Calculated properties

monoclinic hafnium(IV) oxide in P21/c, #14, nearest-neighbor N_O–Ta_Hf pair, -1 charge state, spin-1/2, at the O site with 4 Hf neighbors at an average distance of 2.20 Å, near-C1 symmetry | DD-PBE0 on HSE06 geometries | net spin on all the Hf atoms 0.10 electrons | net spin on all the N atoms 0.03 electrons | net spin on all the O atoms 0.23 electrons | net spin on all the Ta atoms 0.64 electrons